PBE0-D3(BJ)//ωB97X-D3(BJ) run on gas-phase dissociation TaO(OH)(OtBu)2 → TaO(OtBu)2 + OH (remark: not checked against measurements) finished: BDE(0 K) = 5.38 eV
PBE0-D3(BJ)//ωB97X-D3(BJ) run on gas-phase dissociation SbCl2(OSiMe3) → SbCl2 + OSiMe3 (remark: not checked against measurements) finished: BDE(0 K) = 3.72 eV